Ni4Co4Ga3O16 (P-4m2, #115), (001) facet
functional: r2SCAN
OH adsorption energy (r2SCAN): 0.53 eV

Mg4Hf3N7 (R3)
functional: r2SCAN
shear modulus: 131 GPa
Young's modulus: 320 GPa

Be2SeS (Pmn21)
functional: HSE06
net magnetic moment μ: 0.00 μB per atom

NaCuO2 (C2/m)
functional: r2SCAN+U
bulk modulus: 73 GPa